Computed values

formula & case & method & remark & net areal density of Ir atoms added per cycle at 200 °C [atoms/nm²] \\
\hline
thermal ALD of Ir on Ir(111) from IrCl(CO)3, then AlH3(N(CH3)3) & doses: 10 Pa for 2 s then 100 Pa for 10 s, with 5 s purges & a mean-field microkinetic model on rev-vdW-DF2 (worse than guessing on published processes) & this model missed its lab check; the model has no sink for the precursor's carbon, so any that stays limits growth; growth, with solid C favoured; the co-reactant alone keeps depositing its own metal; the outcome rests on a by-product's vapour pressure, which is very unsure & 12 \\